Simulation summary

crystal	space group	method	mean atomic volume [Å³/atom]
Ta₄RuC₃	R-3m, no. 166	PBE	12.6
Y₂ICl₂	C2/m, no. 12	r²SCAN+rVV10	28.8
Rb₂AgHgF₆	I4/mmm, no. 139	r²SCAN	18.0
Cr₃O₈	P-1, no. 2	r²SCAN+U	13.7
Sc₂Ni₂Ga	Immm, no. 71	r²SCAN	15.8
K₂CoO₃	C2/m, no. 12	r²SCAN	17.6
LaIr₄PbB₄	F222, no. 22	r²SCAN	15.2
LuAuO₂	P6₃/mmc, no. 194	PBE	16.1
Fe8O9	P-3	r²SCAN+U	10.3
Sr3MoO6	P21/c	PBEsol	14.4
Rb2Ba2BiI3	R-3m	r²SCAN+rVV10	47.3
LiCaBi	Pnma, no. 62	PBE	26.4